{"formula": "Ag4BaO3", "sg": "I-4", "xc": "r²SCAN", "mean atomic volume [Å^3/atom]": 19.8}